Simulation summary

1. Y2CrN2O2 (No. 187), at 2.5 GPa: DFT (PBE) density of states within about 0.2 eV of the Fermi level 0.148 states/eV per atom, spin polarisation near the Fermi level 24.31 %, largest spin moment on one atom 1.443 μB
2. WMoS4 (No. 187), (0001) plane strained biaxially by +1.5%: r²SCAN+rVV10 energy relative to the unstrained cell 7.312 meV/atom, mean in-plane stress, positive in tension 4.296 GPa
3. LaYGa2O6 (No. 121): r²SCAN+rVV10 formation energy -3.01 eV/atom
4. HfTi2N3 (No. 164): DFT (PBE) resistivity times mean free path, ρλ (along c) 9.092 10⁻¹⁶ Ω m²